Calculated properties

When cubic Au4BiPb (space group #216) is calculated with revPBE (remark: doubtful: it includes the strain energy of another functional's geometry), the alloy formation enthalpy from the Fd-3m parent compounds Au2Pb and Au2Bi is -6.166 meV atom⁻¹.